Within r2SCAN, hexagonal CrAl$_{8}$ (P6$_{3}$/mcm) is found to have a density of 3.19 g/cm³, an energy above competing phases of 45 meV/atom, a cohesive energy of 3.62 eV/atom and a states at Fermi level of 0.37 per eV per atom.

rhombohedral KSrCl$_{3}$ (R3c) was studied in r2SCAN+rVV10, where its density equals 2.38 g/cm³, its energy above competing phases equals 54 meV/atom and its cohesive energy equals 3.99 eV/atom.

Within r2SCAN, tetragonal LaRh$_{2}$Sb$_{2}$ (P4/nmm) is found to have a density of 8.97 g/cm³, a cohesive energy of 4.93 eV/atom and a states at Fermi level of 0.58 per eV per atom.

Within PBE, Nb3S5 (P1) is found to have a density of 4.94 g/cm³, an energy above competing phases of -13 meV/atom, a cohesive energy of 5.70 eV/atom and a states at Fermi level of 0.07 per eV per atom.